Simulation summary

## quartz-type germanium(IV) oxide, complex formed by substitutional Al on the Ge site and substitutional F on the O site (Al_Ge–F_O), charge +1, spin 1/2, about C1 symmetry, nucleus: Ge with 4 O at 1.72 to 1.84 Å, 1.84 Å from the atom with the most spin
PBEsol on HSE06 geometries results
remark: HSE06, which gave the structure, may spread the hole too far
⁷³Ge quadrupolar coupling constant: -37.9 MHz
N↑ − N↓ in the atom's Voronoi cell: -0.006 electrons

## aluminium nitride, complex formed by substitutional Ge on the Al site and a N vacancy defect (Ge_Al–v_N), charge +1, spin 1/2, about Cs symmetry, nucleus: Ge with 3 N at 1.93 Å, part of the defect and with the most spin
HSE06 results
⁷³Ge quadrupolar coupling constant: 37.4 MHz
electric field gradient asymmetry parameter: 0.10
N↑ − N↓ in the atom's Voronoi cell: 0.226 electrons
net s-electron spin within the atom's projector augmented-wave sphere: 0.114 electrons
net p-electron spin within the atom's projector augmented-wave sphere: 0.081 electrons
d-orbital spin population in the atom's PAW sphere: -0.001 electrons